HSE06 on r²SCAN geometries gives an O atom (bonded to 2 In and 2 Ga; 3.24 Å from the defect) at an O vacancy holding one H (charge -1; as H on metal; the missing O was bonded to 1 In, 2 Ga and 1 Zn; nearest metals Ga at 1.6 Å, Ga at 1.6 Å, Zn at 2.1 Å, In at 2.1 Å and In at 3.7 Å) in amorphous In-Ga-Zn-O (In:Ga:Zn = 2:1:1) (remark: such values missed their lab check; a learned potential made the glass; it may ionize in a larger cell; metals trap two of the electrons, and in HSE06 such forms are almost never as stable as charge +1; the sign means little, as η is near 1) a ¹⁷O C_Q of 2.08 MHz. HSE06 gives a titanium atom occupying an aluminum lattice site (TiAl) in AlAs (lowest-energy configuration for each charge state) (remark: not checked against measurements) an isotropic elastic dipole in charge state +1 with the Fermi level at the VBM (positive for lattice expansion) of 1.5 eV. HSE06 (relaxed in HSE06) + transition-state theory with r²SCAN prefactors gives amorphous tin zinc oxide (Sn:Zn = 1:2 in atomic ratio) with interstitial hydrogen (model 2 (154 atoms/cell)) (remark: a learned potential made the glass; the activation energy is too high, to judge by measurements on In-Ga-Zn oxides) a log D (base 10, D in cm²/s) at 100 °C with EF pinned at the CBM and trapping in the -1 charge state of -16.0, a log D (base 10, D in cm²/s) at 200 °C with EF pinned at the CBM and trapping in the -1 charge state of -12.6, a log D (base 10, D in cm²/s) at 300 °C with EF pinned at the CBM and trapping in the -1 charge state of -10.4 and a log D (base 10, D in cm²/s) at 400 °C with EF pinned at the CBM and trapping in the -1 charge state of -8.9. TASK on r²SCAN geometries predicts that heavily doped β-Ga2O3 (C2/m) in which La occupies 1.67% of the Ga positions (N_La = 6.3×10²⁰ cm⁻³) (periodic neutral impurity centers, 6 O in the first coordination shell, pristine r2SCAN lattice vectors, non-SOC calculation) (remark: not checked against measurements) has a VBM shift upon doping, with host-core alignment of 0.000 eV, an unfolded spectral weight of the valence band maximum of 95 %, a La character of the VBM of 0.3 %, a host-core-aligned shift of the conduction band minimum (CBM) with doping of 0.065 eV, a retained spectral weight at the conduction band minimum (CBM) of 96 % and an atom-projected weight of La at the conduction band edge EC of 0.2 %. DD-RSH-CAM predicts that a bismuth atom occupying a carbon lattice site (BiC) in B4C (Cm, No. 8) (lattice site of multiplicity 2 and Wyckoff letter a, bonded to 6 B, bond lengths averaging 1.74 Å) (remark: spin-orbit coupling matters here, and is left out; this method missed its lab check) has a (+1/−1) defect level above the top of the valence band of 2.94 eV and a (+1/−1) defect level below the bottom of the conduction band of 1.07 eV. RPBE ΔSCF on r²SCAN+rVV10 geometries predicts that a C atom (bonded to H, 2 C and Ru; one of 5 alike) of intact adsorbed RuCp2 on clean NiSi(010) (Pnma setting, b the shortest axis) (surface coverage 0.89 nm⁻²) (remark: not checked against measurements; the thin slab distorts; the surface is metastable, as it has a lower form; partly dissociated, with a bond stretched by over 18%) has a vacuum-referenced C 1s binding-energy shift (work function of the adsorbate-free surface added) vs. C bonded to H, 2 C and Ru in gas-phase bis(cyclopentadienyl)ruthenium of -0.60 eV. HSE06 on r²SCAN geometries gives an extra Y atom in amorphous SiOCN with 11% H (mean over cells' lowest sites) (remark: not checked against measurements; the glass is a bond-switching model; charge or spin leaves the guest in some cells) a (+1/0) defect level above the top of the valence band of 4.06 eV. DD-PBE0 on HSE06 geometries predicts that a boron atom occupying a silicon lattice site adjacent to a carbon-on-silicon antisite defect (BSi–CSi) in 3C-SiC (F-43m, No. 216) (3C polytype, charge 0, spin 1/2, about Cs symmetry, nucleus: Si with 4 C at 1.87 to 1.91 Å, 1.91 Å from the atom with the most spin, mean of 2 alike) has a Voronoi atomic spin population ρ of 0.009 electrons.